DFT results

Within r2SCAN+U, Bi22 Cu8 Gd1 O48 Sc1 in C2, #5 (remark: the magnetic order is undecided) is found to have a largest atomic moment of 6.85 μB, a magnetisation of 0.07 T and a lead of parallel spins over the best other order of 0.0 meV per magnetic atom.

Hf1 Hg1 in P4/nmm, #129 was studied in r2SCAN, where its calculated band gap equals 0.00 eV.

Within r2SCAN+rVV10, Sr5Te2S3 in P-3m1 is found to have a density of 4.23 g/cm³, an energy above competing phases of 56 meV/atom and a cohesive energy of 4.65 eV/atom.

Within HSE06, La2 O6 S1 in C2/c, #15 is found to have a net moment of 0.00 μB/atom.

Na2 Ni7 O14 in P-1, #2 was studied in r2SCAN+U, where its volume equals 11.7 Å³/atom.

B2 C2 Mg1 in Cmce, #64 was studied in r2SCAN, where its shear modulus equals 112 GPa and its Young's modulus equals 274 GPa.

Within r2SCAN+D4, Bi1 H2 Li1 O4 in C2/c, #15 is found to have a bulk modulus of 51 GPa.

Lu2 Ni2 O7 in Fd-3m, #227 was studied in r2SCANh, where its calculated band gap equals 1.63 eV.

Ca3 Er1 Li1 O5 in I-4, #82 was studied in r2SCAN, where its density equals 4.74 g/cm³.

Within r2SCAN, B1 Ni2(101) surface in I4/mcm, #140 (non-spin-polarized) is found to have a work function of 4.89 eV.

Within r2SCAN, Ir1 Pd3 Sb4 in P-3m1, #164 is found to have a volume of 20.4 Å³/atom.

Within r2SCAN, YAlO3 in Pnma is found to have a static permittivity of 16.7. Experiment gives it a static permittivity of 16 (300 K, at 10 GHz).

Cl1 Dy1 S1(001) surface in Pmmn, #59 was studied in r2SCAN+rVV10, where its surface energy equals 0.13 J/m2.

Ca1 F6 Hg1 Rb2 in P-3m1, #164 was studied in HSE06, where its calculated least direct gap equals 5.23 eV and its calculated band gap with spin-orbit coupling equals 5.08 eV.

beta-MgSO4 was studied in NEVPT2, where its energy of Ni²⁺'s ³T2 band equals 0.75 eV, its energy of Ni²⁺'s ³T1(F) band equals 1.37 eV and its energy of Ni²⁺'s ³T1(P) band equals 3.07 eV.

Ce3 Ni3 Sb4(110) surface in I-43d, #220 was studied in r2SCAN+rVV10 (remark: on (110), with the saddle 0.29 eV below the gas), where its barrier to splitting gaseous NH3 in the try's functional equals 0.00 eV.

C1 N1 Th1 in C2/m, #12 (non-spin-polarized) was studied in r2SCAN, where its shear modulus equals 36.7 GPa and its Young's modulus equals 98.8 GPa.

Within r2SCAN+rVV10, Ga1 In1 Li2 Se6 Si2 Te2 in P1, #1 is found to have a bulk modulus of 28 GPa.

Cs2HgTe in Fm-3m was studied in r2SCAN+rVV10, where its shear modulus equals 7 GPa and its Young's modulus equals 19 GPa.

Within r2SCAN+rVV10, Cd1 Cu2 Se2 Sn1 Te2 in Fmm2, #42 is found to have a bulk modulus of 57 GPa.

Nd3InSe6 in P21212 was studied in r2SCAN, where its volume equals 26.4 Å³/atom.

Within SCAN, Be16 Mg7 N15 in P-1, #2 is found to have a net moment of 0.00 μB/atom.

Within r2SCAN+rVV10, InAl2Sb3 in C222 is found to have a volume of 30.9 Å³/atom.

Within HSEsol, Ag3 Ge8 In1 Na20 Se28 in P1, #1 is found to have a density of 4.03 g/cm³.